monoclinic Pb3ZrTi2O9 [#8] by DFT (LDA) → volume 12.7 Å³/atom
orthorhombic Sr2RhO2S2 [#44], (001)-plane biaxial strain: +3% by DFT-PBE → lattice constant a 4.139 Å, lattice constant b 4.677 Å, lattice constant c 14.07 Å, density 4.562 g/cm³, mean distance to the nearest neighbour 2.293 Å, shortest distance from Sr to its first shell of neighbours 2.367 Å
Fe2Ni5 [C2/m], +4.5% biaxial strain in the (001) plane, other dimensions held by DFT-PBEsol → density of states within about 0.2 eV of the Fermi level 1.169 states/eV per atom, spin polarisation near the Fermi level -70.46 %, largest spin moment on one atom 2.777 μB, energy relative to the unstrained cell 57.09 meV/atom, mean in-plane stress, positive in tension 17.20 GPa
trigonal TaGeSi [#153], (11-20)-plane biaxial strain: +2% by MACE-MPA-0 (machine-learned potential) → energy relative to the unstrained cell 16.51 meV/atom, mean in-plane stress, positive in tension 8.241 GPa
trigonal Zn3S2Se [#156] by DFT-PBEsol → energy of formation -0.75 eV/atom
L12 MnPt3 [#221] by r2SCAN+rVV10 → density of states within about 0.2 eV of the Fermi level 0.695 states/eV per atom, mean Fermi velocity 4.634 10⁵ m/s, spin polarisation near the Fermi level 22.21 %, largest spin moment on one atom 4.025 μB; vs measured: ordered moment = 3.6 μB (Cu3Au type, for Mn, 77 K, atomically ordered)
rhombohedral lutetium orthoaluminate [#155] by DFT-r2SCAN → mean electron mass 0.44 m_e
rhombohedral SbRuFe2O6 [#146] by DFT-PBE → volume 11.5 Å³/atom
rhombohedral ordered InP0.5Sb0.5 [#166], (0001)-plane biaxial strain: +3% by WC → calculated band gap 0.00 eV
tetragonal Co2Cu [#123] by SevenNet-l3i5 (machine-learned potential) → energy of formation 0.69 eV/atom
tetragonal CaCuSnO4 [#107] by PBE+D3(BJ) (remark: doubtful) → density of states within about 0.2 eV of the Fermi level 0.117 states/eV per atom
rhombohedral ordered GeS0.5Te0.5 [#160], (10-10)-plane biaxial strain: +0.5% by MACE-MPA-0 (machine-learned potential) → energy relative to the unstrained cell 0.139 meV/atom, mean in-plane stress, positive in tension 0.201 GPa